DFT results

We ran r²SCAN on a Zn atom (bonded to 4 O; 3.16 Å from the defect) at an O vacancy (charge 0; the missing O was bonded to 2 In, 1 Ga and 1 Zn; nearest metals Ga at 1.4 Å, In at 2.0 Å, Zn at 2.5 Å, In at 2.7 Å and Zn at 3.2 Å) in amorphous InGaZnO4 (remark: such values missed their lab check; a learned potential made the glass) and found that its ⁶⁷Zn quadrupolar coupling constant C_Q is 16.0 MHz and its EFG asymmetry parameter η is 0.38.